Computed values

cleavage of oxygen from surface-bound CO<sub>2</sub>, with CO and O both staying adsorbed, on tetragonal WSi<sub>2</sub>(112) terminated by silicon by harmonic transition-state theory on RPBE//rev-vdW-DF2 (remark: the surface itself rearranges) → common logarithm of the rate constant of the back reaction in s⁻¹ per site, at 300 °C and unit coverages 7.7
Al(CH<sub>3</sub>CH(CH<sub>3</sub>)O)(CH<sub>3</sub>)<sub>2</sub>* → Al(CH<sub>3</sub>)<sub>2</sub>* + CH<sub>3</sub>CH(CH<sub>3</sub>)O* on the Al-terminated Al<sub>3</sub>Ti(110) surface by harmonic transition-state theory on optB88-vdW//rev-vdW-DF2 (remark: the same calculation in rev-vdW-DF2 missed its lab check on barriers; only an estimate, as no saddle converged; a reactant or product has no intact minimum) → common logarithm of the rate constant of the back reaction in s⁻¹ per site, at 300 °C and unit coverages 10.5
HF* → F* + H* on CO-precovered Ru(0001) (3.9 CO/nm²), simulation cell of 1.02 nm² in the surface plane by harmonic transition-state theory on RPBE//rev-vdW-DF2 → common logarithm of the rate constant of the back reaction in s⁻¹ per site, at 300 °C and unit coverages 4.7
reaction CuCl* → Cu* + Cl* on Al-terminated θ-CuAl2(001) precovered with 6.8 CH3 per nm², simulation cell of 1.46 nm² in the surface plane by harmonic transition-state theory on r2SCAN+rVV10//rev-vdW-DF2 (remark: the same calculation in rev-vdW-DF2 missed its lab check on clean surfaces' barriers; the surface itself rearranges; the layer rearranges into a higher form than its reference, and a lower one may exist; an adsorbed atom has sunk below the surface; the saddle has no imaginary mode on a rigid slab) → common logarithm of the rate constant of the back reaction in s⁻¹ per site, at 300 °C and unit coverages 3.8
the reaction SiH3OC(CH3)(CHC(CH3)(O))* → SiH2OC(CH3)(CHC(CH3)(O))* + H* on Co/Si-terminated CoSi2(110) by harmonic transition-state theory on rev-vdW-DF2 (remark: this method missed its lab check on barriers; it probably has a faster way to split) → common logarithm of the rate constant of the back reaction in s⁻¹ per site, at 300 °C and unit coverages 2.7, log10 of the reaction probability per gas-surface collision at 300 °C 0.0
reaction Ti(N(CH3)2)2Cl* + Al(CH3)3Cl* → Ti(N(CH3)2)2(CH3)Cl* + Al(CH3)2Cl* on Al-terminated γ-TiAl(110) by harmonic transition-state theory on RPBE//rev-vdW-DF2 (remark: only an estimate, as no saddle converged) → common logarithm of the rate constant of the back reaction in s⁻¹ per site, at 300 °C and unit coverages -1.2
the reaction CHC* → CH* + C* on Ni/Si-terminated NiSi(111) by harmonic transition-state theory on RPBE//rev-vdW-DF2 (remark: the surface itself rearranges; the saddle has no imaginary mode on a rigid slab; the barrier may be too low, as DFT didn't follow the whole path) → common logarithm of the rate constant of the back reaction in s⁻¹ per site, at 300 °C and unit coverages -1.4
fragmentation of surface-bound Mo(NH<sub>2</sub>)(HI)I into surface-bound Mo(NH<sub>2</sub>)I and HI on the (001) face of beta-Mo<sub>2</sub>N terminated by molybdenum and nitrogen by harmonic transition-state theory on optB88-vdW//rev-vdW-DF2 (remark: the same calculation in rev-vdW-DF2 missed its lab check on barriers; the program warned about an electronic state) → common logarithm of the rate constant of the back reaction in s⁻¹ per site, at 300 °C and unit coverages 8.6